Calculated properties

Task: estimate the revTPSS result for ScZnAlO4 in R3m (-3% biaxial strain in the (0001) plane).
Answer: calculated E<sub>g</sub> 3.20 eV